Calculated properties

Compound & Space group & Theory & ⟨d⟩ from the Ti site to its 8 NNs [angstrom] \\
\hline
TiPt₂Se₅Te & Cm & r²SCAN+D3(BJ) & 2.776 \\
Nb₂TiMo & C2/m & r2SCAN & 2.806 \\